* monoclinic HfO2 (P21/c), N on O's site next to Y on Hf's site, charge -1, spin 1/2, on the O site with 4 Hf at a mean 2.20 Å, about C1 symmetry, nucleus: Y with 6 O at 2.14 to 2.32 Å and 1 N at 2.45 Å, part of the defect, 2.45 Å from the atom with the most spin: HSE06 (remark: this charge is never the stable one; the isotropic part lacks core polarization) ⁸⁹Y principal hyperfine coupling constant (smallest in magnitude) -11.0 MHz, intermediate-magnitude principal value of the ⁸⁹Y hyperfine tensor -11.1 MHz, ⁸⁹Y HFC principal value (largest in magnitude) -29.0 MHz
* C-type yttrium oxide, silicon atom occupying an yttrium lattice site paired with a nitrogen atom occupying an oxygen lattice site, charge -1, spin 1/2, on the Y site with 6 O at a mean 2.28 Å, about C1 symmetry, nucleus: Y with 6 O at 2.22 to 2.78 Å, 3.89 Å from the atom with the most spin: HSE06 (remark: hardly checked against measurements for such a metal; this charge is never the stable one; the orbital term is left out, and may be large; the isotropic part lacks core polarization) ⁸⁹Y principal hyperfine coupling constant (smallest in magnitude) -61.4 MHz, intermediate-magnitude principal value of the ⁸⁹Y hyperfine tensor -63.2 MHz, ⁸⁹Y HFC principal value (largest in magnitude) -78.0 MHz